First-principles data

c-elemental silicon, Sb substitutional next to a C interstitial defect, charge 0, spin 1/2, about Cs symmetry, nucleus: C with 3 Si at 1.77 to 1.80 Å, part of the defect, 1.77 Å from the atom with the most spin by PBEsol on HSE06 geometries → integrated spin magnetization in the atom's Voronoi volume 0.008 electrons